Simulation summary

Crystal & Symmetry & System & Method & Remark & Result \\
\hline
In6PAs3Sb2 & P3m1 & -1.2% (0001) biaxial strain & SevenNet-0 (machine-learned potential) & - & strain energy per atom 1.648 meV atom⁻¹; average in-plane stress (σxx + σyy)/2 (tensile > 0) -0.881 GPa \\
C15 Mo2Zr & Fd-3m & -0.8% (001) biaxial strain & EAM (force field) & - & strain energy per atom 2.613 meV atom⁻¹; average in-plane stress (σxx + σyy)/2 (tensile > 0) -2.914 GPa \\
Ga3Te2S & I4/mmm & at 3 GPa & r2SCAN & - & mean atomic volume 22 Å³/atom \\
Pb3SnSSe2Te & Pmm2 & - & PET-OMat-S (machine-learned potential) & - & energy difference ΔE with respect to the Pmmm ordered configuration 3.683 meV atom⁻¹ \\
FeTe (iron telluride) & P4/nmm & lattice fixed to that of FeSe & LDA & - & electronic density of states near the Fermi level (within about 0.2 eV) 0.592 states/eV per atom; average Fermi velocity 3.792 10⁵ m/s; spin polarisation of the electronic states near the Fermi level -12.95 %; maximum spin magnetic moment on a single atom 2.094 μ_B \\
Mg3STe2 & P-3m1 & - & MACE-MPA-0 (machine-learned potential) & without LO-TO splitting & highest Γ-point phonon frequency 267 cm^-1 \\
WMoS2Se2 & - & sheet & PET-OMAD-S (machine-learned potential) & - & lowest zone-center optical phonon frequency (negative if imaginary) 62.98 cm^-1 \\
Al6Cu3Pt & Pm & +1% axial strain in the [001] direction & PBEsol & - & longest Pt–neighbour distance in the first coordination sphere 2.912 Å; average transverse strain -0.300 % \\